{"formula": "a-Ga-Zn-O (cation ratio Ga:Zn = 1:1)", "case": "O atom (of a hydroxyl; neighbours Ga at 1.85 Å (which has 4 O), Zn at 1.97 Å (4 O); H at 0.984 Å; 0.98 Å from the defect) at interstitial H (charge +1; as a hydroxyl; nearest metals Ga at 2.4 Å, Zn at 2.5 Å, Ga at 2.6 Å, Zn at 3.1 Å and Zn at 3.1 Å)", "xc": "LAK on r2SCAN geometries", "remark": "such values missed their lab check; a learned potential made the glass; includes a lasting rearrangement of the glass; the sign means little, as η is near 1", "quadrupole coupling C_Q of ¹⁷O [MHz]": -6.24, "field-gradient asymmetry η": 0.84}
{"formula": "amorphous In-Ga-Zn-O (In:Ga:Zn = 1:3:6)", "case": "O atom (bonded to 2 Ga and 2 Zn; 3.47 Å from the defect) at an O vacancy holding one H (charge +1; as H on metal; the missing O was bonded to 1 Ga and 3 Zn; nearest metals Zn at 1.8 Å, Zn at 1.8 Å, Zn at 2.7 Å, Zn at 2.9 Å and Ga at 2.9 Å)", "xc": "DFT-r2SCAN", "remark": "such values missed their lab check; a learned potential made the glass; includes a lasting rearrangement of the glass", "quadrupole coupling C_Q of ¹⁷O [MHz]": 1.17, "field-gradient asymmetry η": 0.88}
{"formula": "amorphous In-Ga oxide (In:Ga = 1:1)", "case": "O atom (bonded to 2 In and 2 Ga; 2.88 Å from the defect) at interstitial H (charge -1; as H on metal; nearest metals Ga at 1.6 Å, In at 2.0 Å, Ga at 2.7 Å, In at 2.7 Å and Ga at 3.3 Å)", "xc": "HSE06 on r2SCAN geometries", "remark": "such values missed their lab check; a learned potential made the glass; usually not the lowest form at this charge", "quadrupole coupling C_Q of ¹⁷O [MHz]": -2.63}
{"formula": "amorphous In-Ga-Zn-O (In:Ga:Zn = 5:1:6)", "case": "O atom (bonded to 2 In and 2 Zn; 3.59 Å from the defect) (the lower in coupling of 2 such) at interstitial H (charge -1; as a hydroxyl; nearest metals Zn at 2.3 Å, Zn at 2.4 Å, Zn at 2.5 Å, In at 2.5 Å and Zn at 2.8 Å)", "xc": "LAK on r2SCAN geometries", "remark": "such values missed their lab check; a learned potential made the glass; it may ionize in a larger cell; metals trap two of the electrons, and in HSE06 such forms are almost never as stable as charge +1; the sign means little, as η is near 1", "quadrupole coupling C_Q of ¹⁷O [MHz]": -2.47}
{"formula": "amorphous In2O3", "case": "O atom (bonded to 4 In; 3.82 Å from the defect) at interstitial H (charge +1; as a hydroxyl; nearest metals In at 2.4 Å, In at 2.6 Å, In at 2.7 Å, In at 2.9 Å and In at 3.0 Å)", "xc": "LAK on r2SCAN geometries", "remark": "such values missed their lab check; a learned potential made the glass", "quadrupole coupling C_Q of ¹⁷O [MHz]": 1.58}
{"formula": "amorphous Ga-Zn oxide (Ga:Zn = 1:2)", "case": "O atom (bonded to 4 Zn; 3.22 Å from the defect) at an O vacancy holding one H (charge +1; as H on metal; the missing O was bonded to 1 Ga and 3 Zn; nearest metals Zn at 1.7 Å, Zn at 2.3 Å, Zn at 2.5 Å, Zn at 2.6 Å and Ga at 3.3 Å)", "xc": "LAK on r2SCAN geometries", "remark": "such values missed their lab check; a learned potential made the glass; includes a lasting rearrangement of the glass", "quadrupole coupling C_Q of ¹⁷O [MHz]": -2.08}
{"formula": "amorphous In-Ga-Zn-O (In:Ga:Zn = 1:4:1)", "case": "O atom (bonded to 2 In, 1 Ga and 1 Zn; 2.73 Å from the defect) at interstitial H (charge +1; as a hydroxyl; nearest metals Ga at 2.4 Å, Zn at 2.5 Å, In at 2.6 Å, In at 2.8 Å and Zn at 3.4 Å)", "xc": "HSE06 on r2SCAN geometries", "remark": "such values missed their lab check; a learned potential made the glass", "quadrupole coupling C_Q of ¹⁷O [MHz]": 1.43}
{"formula": "amorphous In-Ga-Zn-O (In:Ga:Zn = 2:1:1)", "case": "O atom (bonded to 3 In and 1 Zn; 3.78 Å from the defect) at an O vacancy holding one H (charge -1; as H on metal; the missing O was bonded to 2 In and 1 Ga; nearest metals In at 2.0 Å, In at 2.1 Å, Ga at 2.1 Å, Zn at 2.7 Å and Zn at 3.2 Å)", "xc": "HSE06 on r2SCAN geometries", "remark": "such values missed their lab check; a learned potential made the glass; it may ionize in a larger cell; metals trap two of the electrons, and in HSE06 such forms are almost never as stable as charge +1", "quadrupole coupling C_Q of ¹⁷O [MHz]": -2.20}
{"formula": "a-Ga-Zn-O (cation ratio Ga:Zn = 2:1)", "case": "O atom (bonded to 2 Ga and 1 Zn; 3.21 Å from the defect) at an O vacancy (charge 0; the missing O was bonded to 2 Ga and 1 Zn; nearest metals Ga at 1.4 Å, Ga at 1.7 Å, Zn at 2.3 Å, Ga at 3.1 Å and Ga at 3.1 Å)", "xc": "DFT-r2SCAN", "remark": "such values missed their lab check; a learned potential made the glass", "quadrupole coupling C_Q of ¹⁷O [MHz]": 5.12, "field-gradient asymmetry η": 0.14}
{"formula": "amorphous In-Ga-Zn-O (In:Ga:Zn = 1:3:2)", "case": "O atom (bonded to 2 Ga and 1 Zn; 3.07 Å from the defect) at an O vacancy holding two H (charge 0; as two H on metals; the missing O was bonded to 1 Ga and 3 Zn; nearest metals Zn at 1.7 Å, Zn at 2.0 Å, Ga at 2.3 Å, Zn at 2.9 Å and Ga at 3.2 Å)", "xc": "LAK on r2SCAN geometries", "remark": "such values missed their lab check; a learned potential made the glass", "quadrupole coupling C_Q of ¹⁷O [MHz]": 6.02}
{"formula": "a-In-Ga-O (cation ratio In:Ga = 2:1)", "case": "O atom (bonded to 3 In and 1 Ga; 2.40 Å from the defect) at interstitial H (charge -1; as H on metal; nearest metals Ga at 1.7 Å, In at 1.9 Å, Ga at 3.0 Å, In at 3.2 Å and In at 3.4 Å)", "xc": "LAK on r2SCAN geometries", "remark": "such values missed their lab check; a learned potential made the glass; the structure isn't a minimum in HSE06; usually not the lowest form at this charge", "quadrupole coupling C_Q of ¹⁷O [MHz]": -2.22}
{"formula": "amorphous InGaZnO₄ generated with a cooling rate of 3 K/ps", "case": "O atom (bonded to 1 In, 1 Ga and 2 Zn; 3.83 Å from the defect) at an O vacancy with one H 2.1 Å away (charge -1; as H on metal; the missing O was bonded to 2 In, 1 Ga and 1 Zn; the metals nearest to the vacant site are In at 1.3 Å, In at 2.1 Å, Ga at 2.3 Å, Zn at 2.7 Å and Ga at 3.4 Å)", "xc": "LAK on r2SCAN geometries", "remark": "such values missed their lab check; a learned potential made the glass; metals trap two of the electrons, and in HSE06 such forms are almost never as stable as charge +1", "quadrupole coupling C_Q of ¹⁷O [MHz]": -2.42}
{"formula": "amorphous In-Ga-Zn oxide (In:Ga:Zn = 3:2:1)", "case": "O atom (bonded to 2 In and 1 Ga; 3.97 Å from the defect) at interstitial H (charge +1; as a hydroxyl; nearest metals Ga at 2.2 Å, Ga at 2.4 Å, Zn at 2.5 Å, In at 3.0 Å and In at 3.0 Å)", "xc": "HSE06 on r2SCAN geometries", "remark": "such values missed their lab check; a learned potential made the glass", "quadrupole coupling C_Q of ¹⁷O [MHz]": 5.32}
{"formula": "amorphous In-Ga-Zn-O (In:Ga:Zn = 10:1:1)", "case": "O atom (bonded to 3 In and 1 Zn; to 3 In without the defect; 2.79 Å from the defect) at interstitial H (charge -1; as H on metal; nearest metals In at 1.8 Å, In at 2.8 Å, Zn at 2.9 Å, Ga at 3.2 Å and In at 3.2 Å)", "xc": "HSE06 on r2SCAN geometries", "remark": "such values missed their lab check; a learned potential made the glass; usually not the lowest form at this charge; includes a lasting rearrangement of the glass", "quadrupole coupling C_Q of ¹⁷O [MHz]": 2.81}
{"formula": "amorphous In-Ga-Zn-O (In:Ga:Zn = 3:1:1)", "case": "O atom (bonded to 4 In; 3.99 Å from the defect) at an O vacancy holding one H (charge +1; as H on metal; the missing O was bonded to 2 In and 1 Ga; nearest metals Ga at 1.8 Å, In at 2.1 Å, In at 2.6 Å, In at 3.2 Å and In at 3.7 Å)", "xc": "DFT-r2SCAN", "remark": "such values missed their lab check; a learned potential made the glass", "quadrupole coupling C_Q of ¹⁷O [MHz]": 2.91, "field-gradient asymmetry η": 0.50}
{"formula": "a-Ga-Zn-O (cation ratio Ga:Zn = 5:1)", "case": "O atom (bonded to 3 Ga; to 3 Ga and 1 Zn without the defect; 2.78 Å from the defect) at an O vacancy (charge +2; the missing O was bonded to 3 Ga; nearest metals Ga at 2.0 Å, Ga at 2.1 Å, Ga at 2.7 Å, Ga at 2.7 Å and Zn at 3.2 Å)", "xc": "DFT-r2SCAN", "remark": "such values missed their lab check; a learned potential made the glass", "quadrupole coupling C_Q of ¹⁷O [MHz]": 4.47, "field-gradient asymmetry η": 0.50}